First-principles data

[r2SCAN+rVV10] TlPb2Cl5 (P21/c): Cl rms displacement from equilibrium along a, ⟨u_a²⟩^(1/2), at 298 K = 0.143 Å, u_rms(Cl) along b at 298 K = 0.143 Å, root-mean-square displacement of chlorine along the c axis at 298 K = 0.152 Å
[r2SCAN+rVV10] Cs2IrOCl5 (Cmcm): Cs rms displacement from equilibrium along a, ⟨u_a²⟩^(1/2), at 298 K = 0.158 Å, u_rms(Cs) along b at 298 K = 0.160 Å, root-mean-square displacement of cesium along the c axis at 298 K = 0.166 Å, Ir rms displacement from equilibrium along a, ⟨u_a²⟩^(1/2), at 298 K = 0.124 Å, u_rms(Ir) along b at 298 K = 0.129 Å, root-mean-square displacement of iridium along the c axis at 298 K = 0.125 Å
[r2SCAN+rVV10] Sr3AsN (Pnma): Sr rms displacement from equilibrium along a, ⟨u_a²⟩^(1/2), at 298 K = 0.113 Å, u_rms(Sr) along b at 298 K = 0.111 Å, root-mean-square displacement of strontium along the c axis at 298 K = 0.113 Å, As rms displacement from equilibrium along a, ⟨u_a²⟩^(1/2), at 298 K = 0.118 Å, u_rms(As) along b at 298 K = 0.110 Å, root-mean-square displacement of arsenic along the c axis at 298 K = 0.118 Å
[DFT (r2SCAN)] Sc2Rh4ZnGa (P4/mmm): root-mean-square displacement of scandium along the c axis at 298 K = 0.071 Å, rms thermal displacement of Sc atoms normal to the c axis at 298 K = 0.071 Å, root-mean-square displacement of rhodium along the c axis at 298 K = 0.068 Å, rms thermal displacement of Rh atoms normal to the c axis at 298 K = 0.068 Å, root-mean-square displacement of zinc along the c axis at 298 K = 0.074 Å, rms thermal displacement of Zn atoms normal to the c axis at 298 K = 0.075 Å